Computed values

| crystal | symmetry | case | method | result |
|---|---|---|---|---|
| CrSiTe3 | #148 | freestanding sheet, 1 layer | LDA | electron affinity 4.64 eV |
| perovskite RbMnF3 | - | - | LDA | largest spin moment on one atom 4.782 μB |
| CdTeMoO6 | #113 | - | r²SCAN+D3(BJ)-ATM | mean electron mass 1.66 electron masses |
| WHfS4 | #187 | P atom occupying a S lattice site (next to 3 Hf), 25% P | PBE+D3(BJ) | density of states within about 0.4 eV of the Fermi level 0.257 states/eV per atom |
| Cs2SnPbCl3Br3 | #6 | - | PBE | energy of formation -1.46 eV per atom |
| Cs2PbO3 | #63 | - | HSE03 | calculated band gap 2.70 eV |
| Hg5SSe4 | #160 | (11-20) slab, 8.6 Å film | WC | ionization potential 5.30 eV |
| KMo3S3 | #176 | (0001) slab, 4.4 Å film | HSE06 | ionization potential 4.51 eV |